Computed values

Task: estimate the ωB97M-V/SMD//B3LYP-D4 result for Si(GeH3)3-GeH3(aq) (reactant, before attack at the bond written as a dash).
Answer: WBI(Si–Ge_leaving) 0.99, IAO net charge q(Si) of the central atom -0.01 e, IAO-derived partial atomic charge on the Ge being displaced 0.26 e, orbital energy of the HOMO -9.429 eV and LUMO energy level (E_LUMO, potentially a diffuse state) 1.187 eV

Q: What does RPBE give for Mo(110) with Ni in a quarter of its top layer (remark: the added element's arrangement is assumed)?
A: The electron work function is 4.2 eV.

Q: What does r²SCAN+rVV10 give for a loss peak (mostly the N-H stretch of hydrogen-bonded NH2 bonded to two Si; the higher in wavenumber of 2 such) in the infrared difference spectrum (after less before, reacting groups only, field normal to the surface, 20 cm-1 line width) of the step N-MoCl4* + NH3 → N-MoCl3(NH2)* + HCl (earlier: MoCl5 binds at N-H and loses Cl as HCl; one surface proton had also moved) on β-Si3N4(0001) with 6.0 NH2 and 6.0 NH per nm² (1.5 nm² cell) (remark: such values missed their lab check in r2SCAN+rVV10; the product may have lower forms)?
A: The vibrational frequency in the harmonic approximation is 3193 1/cm.

Q: What does r²SCAN with HSE06 band edges give for a titanium interstitial defect in α-aluminium trifluoride (remark: a lower state may be missing; the guest may have taken a host atom's site; less sure for a partly filled d or f shell; an unsure finite-size correction; the carriers may be the host's own; a charge may not be stable; the host's gap may be too narrow)?
A: The transition level ε(+3/+4) measured from the VBM is 1.59 eV and the transition level ε(+3/+4) measured down from the CBM is 8.92 eV.

Q: What does DFT-r2SCAN give for Ta at the Mo(110)/N-terminated wurtzite AlN(000-1) coincidence interface (most compressed Mo site, solute density 1/0.84 nm⁻², coincidence cell 6:5, twist 19.5°, ε(AlN) = 1.4%, -0.6%) (remark: not checked against measurements; an idealized interface, with no sites tried inside the AlN)?
A: The solute binding energy relative to a substitutional site in bulk Mo, negative if bound is 0.01 eV.

Q: What does harmonic transition-state theory on RPBE//rev-vdW-DF2 give for the transfer of an N,N'-diisopropylacetamidinato ligand from Al(iPr-amd)Cl2* to the Al/Co-terminated CoAl(110) surface, leaving AlCl2* (iPr-amd: N,N'-diisopropylacetamidinate)?
A: The log10 of the site-normalized backward rate constant in s⁻¹ at unit coverages, 300 °C is 11.5 and the common logarithm of the reaction probability per molecule striking the surface from the gas at 300 °C is -17.2.

Task: estimate the RPBE ΔSCF on r²SCAN+rVV10 geometries result for a C atom (bonded to 2 H, C and S) of intact adsorbed BuSH on Ru(0001), with a quarter layer of O in hcp hollows (2×2) (coverage 0.99 per nm²) (remark: its lab check passed, but had no case like this).
Answer: EB(C 1s) (EF = 0, calibrated to one experimental line) 284.89 eV

Q: What does DFT-r2SCAN give for the arsenic–vacancy pair (E center) (As_Si–V_Si) in elemental silicon (Si) (ground-state structure at each charge state q)?
A: The lowest eigenvalue of the elastic dipole tensor in charge state 0 (positive for lattice expansion) is -20.7 eV, the median of the three elastic dipole tensor eigenvalues for the defect with charge 0 (positive when the crystal tends to expand) is -4.9 eV and the largest principal value of the elastic dipole tensor in charge state 0 (positive for lattice expansion) is 1.0 eV.

Q: What does DFT-r2SCAN give for a Zn atom (bonded to 5 O; to 4 O without the defect; 3.86 Å from the defect) at an O vacancy holding one H (charge -1; as H on metal; the missing O was bonded to 2 Ga and 2 Zn; nearest metals Ga at 1.8 Å, Ga at 2.2 Å, Zn at 2.4 Å, Zn at 2.6 Å and Zn at 2.9 Å) in amorphous InGaZnO_x (In/Ga/Zn molar ratio 1/3/6) (remark: not checked against measurements; a learned potential made the glass; metals trap two of the electrons, and in HSE06 such forms are almost never as stable as charge +1; without the cell's charged background, about 0.2 eV higher per unit of positive charge; with the core hole its sign may differ)?
A: The initial-state Zn 1s core-level binding energy shift relative to the Zn average in the defect-free film is -0.12 eV and the initial-state Zn 1s core-level binding energy shift relative to the same atom in the defect-free structure is -0.29 eV.

Q: What does r²SCAN-D4//ωB97X-D3(BJ) give for the gas-phase dissociative ionization e⁻ + Zr(NH2)3(NMe2) → Zr(NH2)3⁺ + NMe2 + 2 e⁻ (remark: not checked against measurements)?
A: The 0 K thermochemical limit for the reaction is 9.22 eV.

Task: estimate the B2GP-PLYP-D3(BJ)//ωB97X-D3(BJ) result for the gas-phase dissociative electron attachment e⁻ + HfBr(NMe2)3 → Hf(NMe2)3 + Br⁻ (remark: not checked against measurements).
Answer: 0 K thermochemical limit for the reaction 1.89 eV

Task: estimate the r²SCAN+rVV10 result for BuPO3H2 adsorbed on W(110), with half a layer of O in threefold hollows (2×1) (coverage 0.59 per nm², intact).
Answer: d_min(O_ads-W_surf) 2.18 Å, d_min(H···O) of O-H···O hydrogen bonds, adsorbate H to acceptor 1.75 Å, largest change in P-O bond length on adsorption 0.072 Å, largest change in O-H bond length on adsorption 0.035 Å and largest change in P-C bond length on adsorption -0.015 Å

Q: What does LAK on r²SCAN geometries give for an O atom (bonded to 3 In and 1 Zn; 3.08 Å from the defect) at an O vacancy (charge 0; the missing O was bonded to 2 In and 2 Zn; nearest metals In at 1.4 Å, Zn at 1.8 Å, In at 2.4 Å, Zn at 2.8 Å and In at 3.8 Å) in amorphous InGaZnO4 (a-InGaZnO4) (remark: such values missed their lab check; a learned potential made the glass)?
A: The ¹⁷O quadrupole coupling constant (C_Q) is -2.03 MHz.

Q: What does B2GP-PLYP-D3(BJ)//ωB97X-D3(BJ) give for the gas-phase dissociative ionization e⁻ + Se(iPr)2 → Se(iPr)⁺ + iPr + 2 e⁻ (remark: not checked against measurements)?
A: The 0 K thermochemical limit for the reaction is 10.99 eV.

Task: estimate the DFT-PBEsol result for the step running along the [010] direction on the (100) facet of cubic elemental rhodium (Rh) [Fm-3m] (obtained from the unreconstructed stepped (701) surface with single-layer steps and 13.2 Å terraces).
Answer: drop in ledge energy per repeat length on geometry optimization 94 meV, additional missing neighbours per period along the step compared with the terraces (within 3.20 Å) 2, repeat distance along the step 3.77 Å and height difference between adjacent terraces 1.89 Å

Task: estimate the r²SCAN+rVV10 result for the reaction SiH2Cl2(g) → SiH2Cl* + Cl* (dissociative adsorption) at the two atoms of one dimer (bare Si and bare Si) on Si(001) 2×1 surface, H-terminated away from the reaction site, with one P atom immediately beneath the site (surface cell area 2.36 nm²).
Answer: d(Si-Si) of the new bond, product 2.34 Å and new Cl-Si bond length in the product 2.09 Å